DFT results

With LAK on r²SCAN geometries, we obtain for an In atom (neighbours O at 2.10, 2.14, 2.15 and 2.24 Å; nearest metal Zn at 3.09 Å; 2.32 Å from the defect) with the most spin in its sphere at an O vacancy (charge +1; the missing O was bonded to 1 In, 1 Ga and 1 Zn; nearest metals In at 2.3 Å, Zn at 2.6 Å, Zn at 2.8 Å, Ga at 2.9 Å and In at 3.1 Å) in InGaZnO4 in a low-density amorphous state at 5.24 g/cm³ (remark: a learned potential made the glass; it may ionize in a larger cell; this form is never the stable one in HSE06) a s-channel spin population in the atom's projector augmented-wave sphere of 0.173 electrons, a p-projected spin density integrated over the atomic PAW sphere of 0.070 electrons and a l = 2 spin population in the atom's PAW augmentation sphere of -0.002 electrons.